Task: estimate the LAK on r2SCAN geometries result for an O atom (bonded to 2 In and 1 Ga; 2.58 Å from the defect) at interstitial H (charge +1; as a hydroxyl; nearest metals In at 2.5 Å, Zn at 2.5 Å, Zn at 2.5 Å, Ga at 2.8 Å and Zn at 3.1 Å) in amorphous InGaZnO4 (remark: such values missed their lab check; a learned potential made the glass).
Answer: nuclear quadrupole coupling constant C_Q of ¹⁷O 3.21 MHz

Task: estimate the r2SCAN result for an O atom (bonded to 2 In and 1 Ga; 3.45 Å from the defect) at an O vacancy with one H 2.9 Å away (charge -1; as H on metal; the missing O was bonded to 4 Ga; the metals nearest to the vacant site are Ga at 1.4 Å, Ga at 1.5 Å, Ga at 2.4 Å, Ga at 3.5 Å and Ga at 3.8 Å) in In-Ga-O in the amorphous phase (In:Ga at. ratio 1:5) (remark: such values missed their lab check; a learned potential made the glass; metals trap two of the electrons, and in HSE06 such forms are almost never as stable as charge +1).
Answer: nuclear quadrupole coupling constant C_Q of ¹⁷O 5.19 MHz and quadrupole asymmetry parameter η 0.35

Q: What does r2SCAN give for an O atom (bonded to 2 Ga and 1 Zn; 1.71 Å from the defect) at interstitial H (charge +1; as a hydroxyl; nearest metals Zn at 2.3 Å, Ga at 2.6 Å, Ga at 2.6 Å, Zn at 2.6 Å and Zn at 2.7 Å) in Ga-Zn-O in the amorphous phase (Ga:Zn at. ratio 1:1) (remark: such values missed their lab check; a learned potential made the glass)?
A: The nuclear quadrupole coupling constant C_Q of ¹⁷O is 4.75 MHz and the quadrupole asymmetry parameter η is 0.43.

Q: What does r2SCAN give for an O atom (neighbours Ga at 1.84 Å (which has 4 O), Zn at 2.13 Å (4 O), In at 2.24 Å (5 O), In at 2.57 Å (6 O); 2.79 Å from the defect) at an O vacancy holding one H (charge +1; as H on metal; the missing O was bonded to 1 Ga and 3 Zn; nearest metals Zn at 1.8 Å, Zn at 2.0 Å, Zn at 2.3 Å, Ga at 2.9 Å and Zn at 3.4 Å) in amorphous In-Ga-Zn oxide (In:Ga:Zn = 2:1:3) (remark: such values missed their lab check; a learned potential made the glass)?
A: The nuclear quadrupole coupling constant C_Q of ¹⁷O is 4.70 MHz and the quadrupole asymmetry parameter η is 0.70.

Q: What does HSE06 on r2SCAN geometries give for an O atom (bonded to 4 In at 2.08 to 2.29 Å) in In-Zn-O in the amorphous phase (In:Zn at. ratio 2:1) (pristine structure from quench run 3) (remark: such values missed their lab check; a learned potential made the glass)?
A: The nuclear quadrupole coupling constant C_Q of ¹⁷O is 2.85 MHz.

Task: estimate the r2SCAN result for an O atom (bonded to 4 In; 3.47 Å from the defect) at an O vacancy holding one H (charge +1; as H on metal; the missing O was bonded to 2 In and 1 Zn; nearest metals Zn at 1.9 Å, In at 2.2 Å, In at 2.5 Å, Zn at 3.2 Å and In at 3.2 Å) in In-Zn-O in the amorphous phase (In:Zn at. ratio 5:1) (remark: such values missed their lab check; a learned potential made the glass).
Answer: nuclear quadrupole coupling constant C_Q of ¹⁷O 3.54 MHz and quadrupole asymmetry parameter η 0.28

Task: estimate the HSE06 on r2SCAN geometries result for an O atom (bonded to 4 Zn; 3.66 Å from the defect) at an O vacancy holding one H (charge -1; as H on metal; the missing O was bonded to 1 Ga and 3 Zn; nearest metals Ga at 1.7 Å, Zn at 1.9 Å, Zn at 2.1 Å, Zn at 2.3 Å and Ga at 3.5 Å) in Ga-Zn-O in the amorphous phase (Ga:Zn at. ratio 1:2) (remark: such values missed their lab check; a learned potential made the glass; metals trap two of the electrons, and in HSE06 such forms are almost never as stable as charge +1).
Answer: nuclear quadrupole coupling constant C_Q of ¹⁷O 1.73 MHz

Q: What does HSE06 on r2SCAN geometries give for an O atom (bonded to 2 Ga; to 1 In and 2 Ga without the defect; 3.71 Å from the defect) at an O vacancy holding two H (charge 0; as two H on metals; the missing O was bonded to 2 In and 1 Ga; nearest metals Ga at 1.9 Å, Ga at 2.7 Å, In at 2.9 Å, Ga at 3.2 Å and In at 3.3 Å) in In-Ga-O in the amorphous phase (In:Ga at. ratio 1:2) (remark: such values missed their lab check; a learned potential made the glass)?
A: The nuclear quadrupole coupling constant C_Q of ¹⁷O is 4.09 MHz.

Task: estimate the r2SCAN result for an O atom (bonded to 2 In and 2 Zn; 2.69 Å from the defect) at interstitial H (charge -1; as a hydroxyl; nearest metals Zn at 2.2 Å, In at 2.5 Å, Zn at 2.5 Å, Zn at 2.6 Å and Zn at 2.7 Å) in amorphous In-Zn oxide (In:Zn = 1:2) (remark: such values missed their lab check; a learned potential made the glass; it may ionize in a larger cell; metals trap two of the electrons, and in HSE06 such forms are almost never as stable as charge +1; includes a lasting rearrangement of the glass).
Answer: nuclear quadrupole coupling constant C_Q of ¹⁷O 2.34 MHz and quadrupole asymmetry parameter η 0.81

Q: What does HSE06 on r2SCAN geometries give for an O atom (bonded to 2 In and 1 Ga; 2.90 Å from the defect) at an O vacancy holding one H (charge +1; as H on metal; the missing O was bonded to 2 In and 2 Ga; nearest metals Ga at 2.1 Å, In at 2.2 Å, Ga at 2.4 Å, In at 2.9 Å and In at 3.4 Å) in In-Ga-O in the amorphous phase (In:Ga at. ratio 1:1) (remark: such values missed their lab check; a learned potential made the glass; the structure isn't a minimum in HSE06)?
A: The nuclear quadrupole coupling constant C_Q of ¹⁷O is 6.07 MHz.

Q: What does HSE06 on r2SCAN geometries give for an O atom (bonded to 4 Zn; 3.66 Å from the defect) at interstitial H (charge -1; as a hydroxyl; nearest metals Zn at 2.5 Å, Zn at 2.6 Å, Ga at 2.7 Å, In at 2.7 Å and In at 2.8 Å) in amorphous In-Ga-Zn-O (In:Ga:Zn = 5:1:6) (remark: such values missed their lab check; a learned potential made the glass; it may ionize in a larger cell; metals trap two of the electrons, and in HSE06 such forms are almost never as stable as charge +1; includes a lasting rearrangement of the glass)?
A: The nuclear quadrupole coupling constant C_Q of ¹⁷O is 1.58 MHz.

Task: estimate the HSE06 on r2SCAN geometries result for an O atom (bonded to 2 In and 2 Zn; 2.53 Å from the defect) at an O vacancy holding one H (charge -1; as H on metal; the missing O was bonded to 1 In and 3 Zn; nearest metals In at 1.5 Å, Zn at 1.8 Å, Zn at 1.9 Å, Zn at 2.2 Å and In at 3.3 Å) in amorphous In-Zn oxide (In:Zn = 1:3) (remark: such values missed their lab check; a learned potential made the glass; it may ionize in a larger cell; metals trap two of the electrons, and in HSE06 such forms are almost never as stable as charge +1).
Answer: nuclear quadrupole coupling constant C_Q of ¹⁷O -2.15 MHz

Task: estimate the LAK on r2SCAN geometries result for an O atom (bonded to 2 Ga and 1 Zn; 3.32 Å from the defect) at interstitial H (charge -1; as a hydroxyl; nearest metals Ga at 2.5 Å, In at 2.7 Å, In at 2.8 Å, In at 3.2 Å and Ga at 3.2 Å) in amorphous In-Ga-Zn-O (In:Ga:Zn = 1:4:1) (remark: such values missed their lab check; a learned potential made the glass; metals trap two of the electrons, and in HSE06 such forms are almost never as stable as charge +1).
Answer: nuclear quadrupole coupling constant C_Q of ¹⁷O 3.57 MHz

Task: estimate the r2SCAN result for an O atom (bonded to 2 In and 1 Ga; to 3 In and 1 Ga without the defect; 1.56 Å from the defect) at an O vacancy (charge +2; the missing O was bonded to 2 In and 1 Ga; nearest metals Ga at 1.3 Å, In at 2.4 Å, In at 2.5 Å, Zn at 2.9 Å and In at 3.3 Å) in amorphous In-Ga-Zn oxide (In:Ga:Zn = 10:1:1) (remark: such values missed their lab check; a learned potential made the glass; includes a lasting rearrangement of the glass).
Answer: nuclear quadrupole coupling constant C_Q of ¹⁷O 4.13 MHz and quadrupole asymmetry parameter η 0.88

Q: What does r2SCAN give for an O atom (bonded to 4 In; 3.44 Å from the defect) at interstitial H (charge -1; as a hydroxyl; nearest metals In at 2.6 Å, In at 2.7 Å, In at 2.8 Å, In at 2.8 Å and In at 2.9 Å) in non-crystalline In2O3 (remark: such values missed their lab check; a learned potential made the glass; metals trap two of the electrons, and in HSE06 such forms are almost never as stable as charge +1; includes a lasting rearrangement of the glass)?
A: The nuclear quadrupole coupling constant C_Q of ¹⁷O is -3.44 MHz and the quadrupole asymmetry parameter η is 0.55.

Task: estimate the HSE06 on r2SCAN geometries result for an O atom (bonded to 3 Ga; 2.53 Å from the defect) at an O vacancy (charge +2; the missing O was bonded to 2 In, 1 Ga and 1 Zn; nearest metals In at 2.1 Å, Ga at 2.2 Å, In at 2.3 Å, Zn at 2.6 Å and In at 3.2 Å) in amorphous In-Ga-Zn-O (In:Ga:Zn = 2:3:1) (remark: such values missed their lab check; a learned potential made the glass).
Answer: nuclear quadrupole coupling constant C_Q of ¹⁷O 4.78 MHz